Computed values

Rh (metallic rhodium) (space group Fm-3m), B step (close-packed, with a triangular microfacet) on the (111) surface, average over 9-fold coordinated Rh atoms (neighbors within 3.20 Å) on the stepped (221) surface with 7.7 Å wide terraces and unreconstructed single-layer steps | GGA-PBEsol | displacement u$_{⊥}$ from the bulk lattice site (normal to the vicinal plane, positive outwards): -0.06 Å | average bond length change relative to bulk: -1.0 % | centroid of the occupied d-projected DOS with respect to E$_{F}$: -2.64 eV
(101)-oriented α-cristobalite SiO$_{2}$ with a single-silanol surface concentration of 4.9 × 10¹⁴ cm⁻², N atom (in H4NSi; bonded to 2 H and Si; accepting an H bond from O) of the adsorbed product of the step O-SiH2(NEt2)* + NH3 → O-SiH2(NH2)* + HNEt2 (earlier: SiH2(NEt2)2 binds at O-H and loses NEt2 as HNEt2), 0.61 nm⁻² coverage | PBEsol ΔSCF on r2SCAN+rVV10 geometries (remark: its lab check passed, but had no case like this; the product may have lower forms) | N 1s core-electron binding energy (CEBE) from the adsorbate-free substrate's vacuum level on a scale anchored to one measured line: 404.91 eV
Cu3Al (space group Pmmn), Al on Cu's site paired with one Cu vacancy, with the a axis shorter than b | r²SCAN (remark: this method missed its lab check on diffusion in compounds) | effective defect formation energy in the stoichiometric compound at 300 °C: 1.31 eV
bare Ir(111) slab, F atom (bonded to Ti; one of 2 alike) of intact adsorbed TiF4, 0.98 nm⁻² coverage | r2SCAN+rVV10 | fluorine–titanium bond length: 1.77 Å | perpendicular height above the outermost heavy atom of the adsorbate-free substrate: 3.2 Å
gaseous HfMeCl3, name: trichloro(methyl)hafnium | ωB97X-D3(BJ) | ZPVE: 1.038 eV | lowest harmonic vibrational frequency: 93 1/cm | highest harmonic vibrational frequency: 3121 1/cm
adsorbed CF$_{4}$ on 4H-SiC(0001):H with every surface Si site bearing one H, adsorbed without dissociation, 1.02/nm² | r2SCAN+rVV10 | energy cost of deforming the surface to its adsorbed geometry: 0.00 eV | adsorbate distortion energy: 0.00 eV | interaction energy of the deformed adsorbate and surface: -0.14 eV | nonlocal dispersion contribution to the adsorption energy: -0.12 eV | ΔE$_{ZPE}$ on adsorption: 0.01 eV | maximum adsorbate vibrational wavenumber (harmonic approximation): 1243 1/cm
reaction [Co(H$_{2}$PO$_{4}$)(H$_{2}$O)$_{5}$]²⁺ ⇌ [Co(HPO$_{4}$)(H$_{2}$O)$_{5}$]⁺ + H⁺ in aqueous solution, ligand, in any protonation state: phosphate | ωB97M-V/SMD//B3LYP-D4 with 12 explicit outer waters plus a DLPNO-CCSD(T) correction found without them (remark: the same calculation in ωB97M-V/SMD missed its lab check; the method's mean absolute error on like measurements is 1.9 log units; a structure keeps a stray imaginary mode) | negative base-10 logarithm of the acid dissociation constant at 25 °C: -0.9
amorphous InGaZnO$_{4}$ (a-InGaZnO$_{4}$), O atom (neighbours Ga at 1.86 Å (which has 4 O), Zn at 1.91 Å (4 O), Zn at 2.10 Å (5 O), Ga at 2.29 Å (5 O); 2.37 Å from the defect) at an O vacancy (charge +2; the missing O was bonded to 2 In, 1 Ga and 1 Zn; nearest metals Ga at 2.2 Å, Zn at 2.4 Å, In at 2.4 Å, In at 3.0 Å and Zn at 3.4 Å), spectrum broadened by 1 eV, photon energies calibrated using the experimental ZnO peak | r2SCAN with a full core hole (remark: such values missed their lab check; a learned potential made the glass) | O K-edge XANES onset energy at σ = 0.25 Mb: 531.94 eV | O K-edge absorption centroid position in the 528–548 eV window: 538.81 eV | O K-edge XANES peak energy (peak 1 of 3): 534.9 eV | O K-edge XAS peak position (peak 2 of 3): 539.6 eV | E$_{peak}$ (O K-edge absorption, peak 3 of 3): 541.7 eV
gas-phase dissociative electron attachment e⁻ + SiMe(NC4H8) → Si(NC4H8) + CH3⁻, ligand: pyrrolidino | B2GP-PLYP-D3(BJ)//ωB97X-D3(BJ) (remark: not checked against measurements) | thermochemical reaction threshold ΔE(0 K): 3.05 eV
Br-covered Ge(001)-2×1, reaction H(g) + Br* → HBr(g) (abstraction by a radical) at a surface Ge atom, 2.56 nm² cell | HSE06-D3(BJ)//r2SCAN+rVV10 (remark: not checked against measurements) | E$_{ads}$ before reaction (negative = bound): -0.03 eV | reaction energy after desorption of the gaseous product, relative to the separated reactants: -0.62 eV | product-complex energy relative to the separated reactants (products adsorbed, not yet desorbed): -1.01 eV | desorption energy of the gas-phase product: 0.38 eV
gaseous NiF⁺, triplet, cation of: nickel monofluoride | r2SCAN-D4//ωB97X-D3(BJ) (remark: the singlet is spin-contaminated, so the true gap is probably about twice this) | ΔE$_{elec}$(singlet − triplet): 0.55 eV
CHC-covered Si-terminated TiSi(210) surface (cell axes b < c < a), 0.97 nm² surface supercell | r2SCAN+rVV10//rev-vdW-DF2 (remark: not checked against measurements; the surface itself rearranges; at best metastable in rev-vdW-DF2; lies above a mixture of thinner and denser layers in rev-vdW-DF2) | E$_{f}$ per adsorbate at 8.2 nm⁻² (average, referenced to CH$_{4}$(g) and H$_{2}$(g)): 3.74 eV
tetragonal germanium oxide, hydrogen interstitial next to a vacancy on the germanium sublattice, charge -2, spin 1/2, about Cs symmetry, nucleus: Ge with 6 O at 1.78 to 1.95 Å, 3.37 Å from the atom with the most spin, mean of 2 alike | r2SCAN on HSE06 geometries | germanium-73 quadrupole coupling constant (QCC): 41.6 MHz | N↑ − N↓ in the atom's Voronoi cell: -0.001 electrons
CH$_{3}$C(O)CC(CH$_{3}$)O on the Al-terminated (100) surface of RuAl | rev-vdW-DF2 (remark: this method missed its lab check) | formation energy relative to CH$_{4}$(g), H$_{2}$O(g) and H$_{2}$(g): 3.02 eV
gaseous MoF3(NH2), name: amidotrifluoromolybdenum | binary-encounter-Bethe (BEB) theory on Hartree-Fock orbitals with an ωB97M-V threshold (remark: not checked against measurements; Hartree-Fock's electronic state may differ from DFT's) | total cross section for ionization by electron impact at 70 eV: 8.41 Å² | total cross section for ionization by electron impact at 100 eV: 8.92 Å² | total cross section for ionization by electron impact at 200 eV: 8.04 Å² | total cross section for ionization by electron impact at 500 eV: 5.23 Å² | total cross section for ionization by electron impact at 1000 eV: 3.31 Å²
substitutional N on the B site (N_B) in freestanding monolayer h-BN | r2SCAN+rVV10 | preferred charge state when the Fermi level lies at the middle of the band gap: 0.00 e
S at a subsurface interstitial site of Mo(110), 1.8 S atoms/nm², lowest-energy site 2.15–4.3 Å below the surface | rev-vdW-DF2 (remark: metastable, as a structure with a displaced host atom lies over 1 eV lower) | Δr$_{max}$ (host atoms): 0.55 Å | energy penalty for host lattice deformation: 3.68 eV
gaseous OMCTS, name: octamethylcyclotetrasiloxane | ωB97M-V without VV10//ωB97X-D3(BJ) | total dipole moment: 0.00 D | mean electronic polarisability at zero frequency: 28.8 Å3
amorphous HfO2 with 6.7 OH per nm², reaction O-H* + MoCl5 → O-MoCl4* + HCl, 1.19 nm² cell, gas at 10 Pa | transition-state theory on optB88-vdW//r2SCAN+rVV10 (remark: r2SCAN+rVV10 missed its lab check on sticking probabilities; one patch of a glass that a learned potential made; other bonds change too; the saddle may be that of another motion; with estimated vibrations) | log10(k_−1/s⁻¹) for the reverse step at 250 °C: 10.5
AlN(10-10), with one F on each top Al and one H on each top N, after replacing 3.2 N per nm² by 3 F each, surface unit cell of 0.93 nm² | r2SCAN+rVV10 (remark: a rebuilt layer, which a real surface needn't reach; from a provisional projection) | average Al-N back-bond ICOHP before surface modification (bonds that stay intact, surface Al that receives 1 added F): -5.63 eV | back-bond strength as mean ICOHP after modification, intact Al–N bonds of surface Al bonded to 1 added F: -5.93 eV
Cu$_{2}$O(100) model of the Cu native oxide, with 5.6 bridging OH sites per nm², reaction O-H* + Ru(dmpd)2 → O-Ru(dmpd)* + Hdmpd (Ru(dmpd)2 = bis(2,4-dimethylpentadienyl)ruthenium), 10 Pa gas pressure, 1.43 nm² cell | transition-state theory on r2SCAN+rVV10 (remark: not checked against measurements) | Arrhenius desorption energy E$_{des}$ of the gaseous product, T = 250 °C: 0.98 eV | log10 of the attempt frequency for desorption of the volatile product in s⁻¹ at 250 °C: 19.4 | log10 of the desorption rate constant of the gaseous product in s⁻¹ at 250 °C: 10.0
3R-MoS2 (space group R3m), Al on Mo's site | r2SCAN+rVV10 (remark: the spin is unsure) | number of unpaired electrons per defect of charge -2: 1 | number of unpaired electrons per defect of charge -3: 0.0 | μ_Al in the PAW sphere at defect charge state q = -2: 0.01 μB
Cu (space group Fm-3m), interstitial He, another low site, He next to 6 Cu, 1.79 Å from the nearest ideal Cu site | r²SCAN (remark: not checked against measurements) | energy relative to the most stable r2SCAN site (He with 4 Cu neighbors) excluding zero-point energy: 0.05 eV
a-In–Ga–Zn–O with cation ratio In:Ga:Zn = 4:2:3, O atom (bonded to 2 In and 2 Zn; 2.73 Å from the defect) at interstitial H (charge -1; as H on metal; nearest metals Zn at 1.6 Å, In at 1.9 Å, In at 2.4 Å, In at 3.1 Å and In at 3.2 Å) | r²SCAN (remark: such values missed their lab check; a learned potential made the glass; usually not the lowest form at this charge; includes a lasting rearrangement of the glass) | ¹⁷O quadrupolar coupling constant C_Q: 2.91 MHz | η$_{Q}$: 0.84